First-principles data

TaMoSe₄ (space group P-3m1, No. 164), under biaxial strain of +0.75% in the (0001) plane
functional: PBE+D3(BJ)
strain normal to the (0001) plane: -0.252 %

Ca₂InPO₂ (space group I4/mmm, No. 139)
functional: DFT-PBEsol
density: 4.095 g/cm³
mean distance to the nearest neighbour: 2.324 Å
lattice constant a: 4.348 Å
lattice constant c: 11.06 Å
mean distance from the Ca site to its 4 nearest neighbours: 2.271 Å

Hf₃RuN₄ (space group R-3m, No. 166), lattice parameters set to Hf₃NbN₄ values
functional: DFT-PBE
mean distance to the nearest neighbour: 2.237 Å
mean distance from the Ru site to its 6 nearest neighbours: 2.174 Å

Mg2SnGeO6 (space group R3)
functional: MACE-MPA-0 (machine-learned potential)
elastic constant C44: 97.09 GPa

Ba₂LaSbO₆ (space group R-3, No. 148), +2% biaxial strain in (0001), no Poisson relaxation
functional: DFT-r2SCAN
lowest optical phonon at the zone centre (negative if imaginary): 56.10 cm⁻¹

Cr₃Pb (space group Pm-3n, No. 223), lattice parameters set to Cr₃Ga values
functional: DFT-PBEsol
density of states within about 0.2 eV of the Fermi level: 0.851 states/eV per atom
largest spin moment on one atom: 0.000 μB

Ca₄PdO₆ (space group R-3c, No. 167), under biaxial strain of -2.4% in the (0001) plane
functional: DFT-r2SCAN
mean electron mass: 1.68 m_e

ordered Mg₀.₅Hg₀.₅S₀.₂₅Te₀.₇₅ (space group Pmm2, No. 25)
functional: DFT-r2SCAN
density: 5.649 g/cm³
mean distance to the nearest neighbour: 2.655 Å
lattice constant a: 4.525 Å
lattice constant b: 9.066 Å
lattice constant c: 6.195 Å
mean distance from the Hg site to its 4 nearest neighbours: 2.787 Å